Simulation summary

- In2Al2P3Sb (Cm): hybrid DFT (HSE06) calculated E_gap 1.05 eV
- Ba₂LaTaO₆ (C2/m), -0.5% [100] uniaxial strain: DFT (PBEsol) (remark: doubtful) average electron effective mass 0.74 m_0
- ZrTiV₃Ni (R3m), keeping the ZrTiV₃Ir lattice: DFT (PBEsol) DOS within ~0.2 eV of EF 1.089 states/eV per atom
- HfIr₅Cd₄ (P4/mmm): OFR2 volume 16.5 Å^3/atom